DFT results

r2SCAN gives GaY2Zn [Fm-3m] a volume-normalised absorption cross-section of a small spherical particle in water over 400–700 nm of 12 μm²/μm³ and a volume-normalised absorption cross-section of a small spherical particle in water over 700–1350 nm of 3.6 μm²/μm³. r2SCAN predicts that Ru5Rh [Amm2] has an average volume per atom of 13.5 Å3/atom. r2SCAN predicts that Au2BaGa5 [C2/m] has a D(EF) with spin-orbit interaction of 0.28 per eV per atom. r²SCAN+rVV10 gives NbPdTe2 [P2_1/c] a mean atoms-in-molecules (AIM) basin volume for Pd of 17.8 Å³, a mean atoms-in-molecules (AIM) basin volume for Nb of 15.3 Å³ and a mean atoms-in-molecules (AIM) basin volume for Te of 32.5 Å³.